## Zr2O3S in P21, N on O's site
the study of a defect (r2SCAN, against HSE06's band edges) results
defect formation energy for a midgap Fermi level, minimized over the allowed atomic chemical potentials: 0.94 eV

## ordered Hg0.25Zn0.75Te in No. 121, H interstitial defect (H_i)
the study of a defect (r2SCAN+rVV10, against HSE06's band edges) results
defect formation energy for a midgap Fermi level, minimized over the allowed atomic chemical potentials: 1.93 eV

## Al3BN4 in No. 31, Cu interstitial defect (Cu_i)
the study of a defect (r2SCAN, against HSE06's band edges) results
defect formation energy for a midgap Fermi level, minimized over the allowed atomic chemical potentials: 6.48 eV
formation energy of interstitial Cu at mid-gap, referenced to elemental Cu: 6.48 eV

## MgO in Fm-3m, interstitial Cu
the study of a defect (r2SCAN, against HSE06's band edges, with one trapped carrier's self-interaction removed) results
defect formation energy for a midgap Fermi level, minimized over the allowed atomic chemical potentials: 6.99 eV
formation energy of interstitial Cu at mid-gap, referenced to elemental Cu: 6.99 eV

## strontium bismuth antimonide Sr5Bi2Sb2 in No. 64, H interstitial defect (H_i)
the study of a defect (r2SCAN+rVV10, against HSE06's band edges) results
defect formation energy for a midgap Fermi level, minimized over the allowed atomic chemical potentials: 0.59 eV

## ordered Ga0.5Al1.5O3 in No. 7, F interstitial defect (F_i)
the study of a defect (r2SCAN, against HSE06's band edges) results
defect formation energy for a midgap Fermi level, minimized over the allowed atomic chemical potentials: 5.08 eV
formation energy of interstitial F at mid-gap, referenced to elemental F: 2.13 eV

## calcium lead magnesium telluride CaPbMgTe3 in No. 12, H interstitial defect (H_i)
the study of a defect (r2SCAN, against HSE06's band edges) results
defect formation energy for a midgap Fermi level, minimized over the allowed atomic chemical potentials: 1.89 eV

## Al2Si2O7 in No. 15, F interstitial defect (F_i)
the study of a defect (r2SCAN, against HSE06's band edges) results
defect formation energy for a midgap Fermi level, minimized over the allowed atomic chemical potentials: 1.61 eV
formation energy of interstitial F at mid-gap, referenced to elemental F: -1.54 eV

## monoclinic AlGaO3, substitutional vanadium impurity at the Al site
the study of a defect (r2SCAN, against HSE06's band edges) results
defect formation energy for a midgap Fermi level, minimized over the allowed atomic chemical potentials: 0.28 eV

## AgCu3TiS4 in P-43m, P on S's site
the study of a defect (r2SCAN, against HSE06's band edges) results
defect formation energy for a midgap Fermi level, minimized over the allowed atomic chemical potentials: 0.90 eV

## barium calcium tin telluride Ba2CaSnTe4 in No. 8, H interstitial defect (H_i)
the study of a defect (r2SCAN, against HSE06's band edges) results
defect formation energy for a midgap Fermi level, minimized over the allowed atomic chemical potentials: 1.30 eV

## Mg4As2Te in No. 194, H interstitial defect (H_i)
the study of a defect (r2SCAN, against HSE06's band edges) results
defect formation energy for a midgap Fermi level, minimized over the allowed atomic chemical potentials: 1.85 eV

## NaBC in P63/mmc, interstitial H
the study of a defect (r2SCAN, against HSE06's band edges) results
defect formation energy for a midgap Fermi level, minimized over the allowed atomic chemical potentials: 2.15 eV

## alpha-PbO2-type GeO2 in Pbcn, interstitial Cu
the study of a defect (r2SCAN, against HSE06's band edges) results
defect formation energy for a midgap Fermi level, minimized over the allowed atomic chemical potentials: 3.04 eV
formation energy of interstitial Cu at mid-gap, referenced to elemental Cu: 3.04 eV

## rhombohedral TaBiBa2O6, substitutional N impurity at the O site (N_O)
the study of a defect (r2SCAN, against HSE06's band edges) results
defect formation energy for a midgap Fermi level, minimized over the allowed atomic chemical potentials: 2.40 eV

## rubidium barium yttrium telluride RbBa2YTe4 in No. 65, Te vacancy (V_Te)
the study of a defect (r2SCAN+rVV10, against HSE06's band edges) results
defect formation energy for a midgap Fermi level, minimized over the allowed atomic chemical potentials: 0.12 eV